Computed values

PBEsol on HSE06 geometries gives a vacancy–vacancy defect pair (V(Ga)–V(P)) in 3C-GaP (charge -1, spin 1/2, about Cs symmetry, nucleus: Ga with 4 P at 2.36 to 2.38 Å, 3.73 Å from the atom with the most spin, mean of 2 alike) (remark: this charge is never the stable one) a spin-up minus spin-down electron count in the atom's Voronoi cell of 0.009 electrons. HSE06 gives C on Si's site next to interstitial Co in diamond cubic Si (Fd-3m) (charge 0, spin 1/2, about C2v symmetry, nucleus: Si with 4 Si at 2.35 to 2.36 Å, 4.56 Å from the atom with the most spin, mean of 4 alike) a spin-up minus spin-down electron count in the atom's Voronoi cell of 0.007 electrons, a spin-up minus spin-down s occupation in the atom's PAW sphere of 0.001 electrons and a PAW-sphere p spin population of the atom of 0.004 electrons. r2SCAN on HSE06 geometries gives a C–N defect pair (C(O)–N(O)) in monoclinic HfO2 (charge 0, spin 1/2, on the O site with 4 Hf at a mean 2.20 Å and the O site with 3 Hf at a mean 2.08 Å, about C1 symmetry, nucleus: O with 3 Hf at 2.02 to 2.14 Å, 2.92 Å from the atom with the most spin) (remark: this charge is never the stable one) a spin-up minus spin-down electron count in the atom's Voronoi cell of 0.030 electrons. HSE06 predicts that N replacing O in zircon-type HfSiO4 (charge +3, spin 1, about C1 symmetry, nucleus: Hf with 8 O at 2.00 to 2.68 Å, 3.66 Å from the atom with the most spin) (remark: this charge is never the stable one; a lower, rearranged state exists) has a spin-up minus spin-down electron count in the atom's Voronoi cell of 0.006 electrons and a d contribution to the site's PAW-sphere spin magnetisation of 0.003 electrons.